Calculated properties

[DD-r2SCAN] 4H-silicon carbide (space group P6₃mc, no. 186), vacancy–titanium complex (V_C–Ti_Si), hk configuration, C(h) and Si(k) sites, total magnetic moment 0 μ_B for q = 0 and 1 μ_B for q = -1 (remark: the spin is unsure; a lower electronic state was found; from an extrapolated curve; such barriers missed their lab check, and real ones can be far lower): classical capture barrier from the configuration-coordinate curves (electron capture at charge 0) = 0.57 eV
[LAK + Landauer transport] Ti at the Σ3 (112)[1-10] symmetric tilt grain boundary (coherent twin) in bcc Mo, substituting for Mo, 8.22 solute atoms per nm² (remark: the same calculation in r2SCAN missed its lab check on pure metals' clean boundaries; the solute hardly binds there; the solute's site lies off the boundary plane; the solute changed the boundary's structure; may not be converged): specific resistance added to the clean boundary's = 0.233 fΩ m², specific resistance = 0.909 fΩ m², mean electron reflection probability = 51.2 %, Landauer conductance per area = 0.5627 ×10¹⁵ S/m²
[HSE06 on r2SCAN geometries] a-InGaZnO (In:Ga:Zn = 4:1:1), In atom (bonded to 5 O; 3.69 Å from the defect) at an O vacancy holding two H (charge +2; as one H on metal and a hydroxyl; the missing O was bonded to 3 In and 1 Zn; nearest metals Zn at 1.9 Å, In at 2.1 Å, In at 2.2 Å, In at 2.4 Å and In at 3.6 Å) (remark: such values missed their lab check, which had only other elements; a learned potential made the glass): quadrupole coupling C_Q of ¹¹⁵In = -212 MHz
[transition-state theory on optB88-vdW//r2SCAN+rVV10] bare amorphous HfO₂ surface, reaction MoO2Cl2 → MoO2Cl* + Cl* at a full inhibitor layer of butanethiol (bound by BuSH → C4H9S* + H*; 0.8 per nm²), 10 Pa gas pressure, 1.19 nm² cell (remark: not checked against measurements; an unconfirmed saddle; one patch of a glass that a learned potential made; the product can fall back, so it assumes a further step that takes 1 s; with estimated vibrations): log10 of the net rate per site in s⁻¹, ignoring competing reactions (250 °C) = 1.0, log10 of the net rate per site in s⁻¹, ignoring competing reactions (400 °C) = 1.1, log10 of the net rate per site in s⁻¹, ignoring competing reactions (550 °C) = 0.2
[ωB97M-V//ωB97X-D3(BJ)] gas-phase ion-pair formation e⁻ + AsH2(NHtBu) → AsH2⁻ + NHtBu⁺ (rearranged) + e⁻ (remark: not checked against measurements): thermochemical threshold energy at 0 K = 6.22 eV
[HSE06 on r2SCAN geometries] amorphous InGaZnO4, O atom (bonded to 2 In, 1 Ga and 1 Zn; 2.85 Å from the defect) at interstitial H (charge +1; as a hydroxyl; nearest metals Zn at 2.2 Å, Ga at 2.4 Å, In at 2.7 Å, Ga at 2.8 Å and In at 2.9 Å) (remark: such values missed their lab check; a learned potential made the glass): quadrupole coupling C_Q of ¹⁷O = -1.67 MHz
[DFT (r2SCAN)] aluminum phosphide (space group F4̄3m, no. 216), 30-degree Shockley partial, Burgers vector 1/6⟨112⟩, line along ⟨110⟩, glide plane (111), core structure: glide set, with its core atoms paired along the line, dipole array with cores 19 Å apart (remark: not checked against measurements): smallest bond angle (at the P core) = 90 degrees, largest bond angle (at the P core) = 125 degrees, lowest change in an atom's Voronoi volume from the bulk (at the P core) = -5.3 %, highest change in an atom's Voronoi volume from the bulk (at the P core) = 8.7 %
[hybrid DFT (HSE06)] a Si dangling bond (backed by two Ge and one Si) with added Cl near the interface of HfO2/SiO2 on Si0.75Ge0.25(001) strained to Si, 0.6 Å into the Si0.75Ge0.25 from interface 4, the lower (001) face of Si0.75Ge0.25 against SiO2 (remark: one site in one model; the site was built around H, so may be tight; a lower structure may be missing; not checked against measurements): binding energy (positive if bound) relative to a free Cl atom (charge 0 before and after) = 3.03 eV, binding energy (positive if bound) relative to a free Cl atom (Fermi level at the VBM of Si0.75Ge0.25) = 3.03 eV, binding energy (positive if bound) relative to a free Cl atom (Fermi level at mid-gap of Si0.75Ge0.25) = 3.03 eV, binding energy (positive if bound) relative to a free Cl atom (Fermi level at the CBM of Si0.75Ge0.25) = 2.61 eV
[BEEF-vdW on rev-vdW-DF2 geometries] bare Cu2O(111), ordered monolayer of the carboxylic acid C19H38O2 (R-COOH → RCOO* + H*, R = octadecyl, H* on a surface anion) (remark: this kind of calculation missed its lab check; a non-stoichiometric surface may be more stable; at one density or more, not every molecule is bonded to the surface; at one density or more, protons moved, so the layer isn't quite the equation's product; at one density or more, includes a rearrangement of the surface): packing density with the lowest energy per molecule (out of 3.23 and 4.84) = 3.23 molecules/nm²
[transition-state theory on PBE0-D3(BJ)] gas-phase reaction P(OtBu)3 + NH3 → P(NH2)(OtBu)2 + tBuOH (remark: not checked against measurements; the barrier from the reactants' complex may be much higher): log10 of the rate per molecule in s⁻¹ under 100 Pa of the co-reactant (200 °C) = -14.4, log10 of the rate per molecule in s⁻¹ under 100 Pa of the co-reactant (300 °C) = -11.6, log10 of the rate per molecule in s⁻¹ under 100 Pa of the co-reactant (400 °C) = -9.6
[PBE0-D3(BJ)//ωB97X-D3(BJ)] gas-phase dissociation iBu → CH3CH(CH)CH3 + H, parent molecule: isobutyl radical (remark: not checked against measurements): bond dissociation energy at 0 K = 4.49 eV
[RPBE + a Boltzmann size-effect model] lithium (space group Im3̄m, no. 229), orientation-averaged, single crystal, diffuse surface scattering (p = 0) (remark: not checked against measurements): square-wire resistivity at 295 K (5 nm wide) = 31.0 μΩ cm, square-wire resistivity at 295 K (10 nm wide) = 20.9 μΩ cm, square-wire resistivity at 295 K (20 nm wide) = 15.6 μΩ cm, square-wire resistivity at 295 K (50 nm wide) = 12.3 μΩ cm
[r2SCAN-D4//ωB97X-D3(BJ)] reactant complex of the gas-phase silylation Ni(acac)2 + Si2H6 → Ni(SiH3)(acac) + SiH3OC(CH3)(CHC(CH3)(O)), triplet; acac: acetylacetonate (remark: not checked against measurements; a ground state's spin is unsure): enthalpy at 298 K relative to the separated reactants = -25.8 kJ/mol
[LAK on r2SCAN geometries] amorphous oxide of In and Zn in the atomic ratio 1:3, Zn atom (bonded to 5 O at 2.06 to 2.14 Å), pristine structure from quench run 4 (remark: such values missed their lab check; a learned potential made the glass): quadrupole coupling C_Q of ⁶⁷Zn = 14.8 MHz
[DFT (PBEsol)] vacancy-compensated Dy-doped Pca2₁ Hf₀.₅Zr₀.₅O₂, Dy on 12.5% of cation sites and vacancies on 3.12% of O sites, fully relaxed, single Hf₁₄Zr₁₄Dy₄O₆₂ SQS: mean static permittivity (at fixed strain) = 25.8, static permittivity along the long axis a (at fixed strain) = 21.8, static permittivity along b (at fixed strain) = 26.0, static permittivity along the polar axis c (at fixed strain) = 29.5
[PBE0-D3(BJ)] gas-phase reaction [In(NH2)3]2 → 2 In(NH2)3 (remark: not checked against measurements): dissociation enthalpy at 298 K = 188.5 kJ/mol, reaction entropy at 298 K and 1 bar = 171 J/(mol K)
[RPBE//r2SCAN+rVV10] α-cristobalite SiO2(101) with 4.9 F per nm², after adsorbing 1.2 HF per nm², 1.63 nm² cell (remark: a rebuilt layer, which a real surface needn't reach): shift of the vacuum level from the unmodified surface (against the potential deep in the slab) = -0.21 eV
[ωB97M-V//ωB97X-D3(BJ)] gas-phase dissociation Ru(allyl)Br(CO)3⁺ → Ru(allyl)Br(CO)2 + CO⁺ (remark: not checked against measurements): dissociation energy at 0 K = 7.36 eV
[ωB97M-V//ωB97X-D3(BJ)] gas-phase dissociation SiF4(py) → SiF4 + pyridine, py: pyridine (remark: not checked against measurements): bond dissociation energy at 0 K = 0.40 eV
[r2SCAN with HSE06 band edges] germanium-I, substitutional barium impurity, at the chemical-potential limit giving the lowest formation energy, Δμ(Ba) = -1.87 eV, Δμ(Ge) = 0 eV (elemental references) (remark: an unsure finite-size correction; not converged with the cell's size; not checked against measurements): formation energy with Fermi level at valence band top (charge 0) = 4.16 eV, formation energy with Fermi level at valence band top (charge -1) = 4.52 eV, formation energy with Fermi level at valence band top (charge -2) = 5.06 eV, formation energy with Fermi level in mid gap = 4.14 eV
[LC-ωPBE-D3(BJ)/SMD//B3LYP-D4] HF₂⁻ attack on a Hf(OH)₃-OHf(OH)₃ cluster representing HfO₂ with Hf–O bond rupture in aqueous medium, microsolvated by 2 extra waters, 1 mol/L etchant, metal binds the entering ligand first (remark: this method missed its lab check; includes the metal's uptake of water; the metal may hold too few waters; forms with a further bridge, which can be much lower, were left out): Gibbs energy of the reactant complex relative to the separated reactants (25 °C) = -33.6 kJ/mol, Gibbs energy of the first transition state relative to the separated reactants (Hf-F forms, 25 °C) = -19.9 kJ/mol, Gibbs energy of the first intermediate relative to the separated reactants (with the bond whole and a new group other than water on the metal, 25 °C) = -98.6 kJ/mol, Gibbs energy of the second transition state relative to the separated reactants (H transfer, 25 °C) = -84.3 kJ/mol, Gibbs energy of the second intermediate relative to the separated reactants (with the bond whole and a new group other than water on the metal, 25 °C) = -107.9 kJ/mol, Gibbs energy of the third transition state relative to the separated reactants (Hf-F forms, 25 °C) = -87.4 kJ/mol
[HISS] β-gallium oxide, technetium substitutional on gallium, at the Ga site with 6 O neighbors (average distance 2.00 Å), spin moment 2 μB in the +2 charge state and 3 μB in the +1 charge state (remark: the carrier changes its orbital on the way; the host also self-traps holes; from an extrapolated curve; such barriers missed their lab check, and real ones can be far lower): classical capture barrier from the configuration-coordinate curves (hole capture at charge +1) = 0.00 eV
[LAK] LiAuSn (space group P63/mmc), r2SCAN structure: ballistic conductance per area (across the (0001) plane) = 0.625 ×10¹⁵ S/m², ballistic conductance per area (across the (10-10) plane) = 0.485 ×10¹⁵ S/m², ballistic conductance per area (across the (11-20) plane) = 0.485 ×10¹⁵ S/m², ballistic conductance per area (across the (10-11) plane) = 0.574 ×10¹⁵ S/m²
[RPBE-D3//r2SCAN+rVV10] BH₃ adsorbed on Si(111)-(1×1)-H with monolayer H termination of the top Si atoms, not dissociated, surface concentration 0.87E14 cm-2 (remark: not checked against measurements; counts from the monomer, though the vapour can be largely dimers): adsorption energy (negative if bound) = -0.76 eV